{"formula": "Ca3Rh", "sg": "No. 62", "xc": "DFT (r2SCAN)", "C44 [GPa]": 13.7, "C55 [GPa]": 22.4, "C66 [GPa]": 22.7}